DFT results

* KZrSe2F [P21/m]: DFT-PBEsol (remark: without LO-TO splitting) highest Γ-point phonon frequency 489 1/cm
* monoclinic Sc3AsTe3 [P21/m]: SevenNet-0 (machine-learned potential) formation energy per atom -1.3 eV/atom
* AgIrAu10 [P-1]: SevenNet-0 (machine-learned potential) formation energy per atom 0.1 eV/atom
* triclinic Y6Ge2Se3S [P-1], neutral yttrium-site vacancy (V(Y)) (next to 3 Ge and 3 Se), 36-atom host supercell, chemical potentials taken from the elemental phases: DFT-PBEsol (remark: doubtful) ΔEf 3.9 eV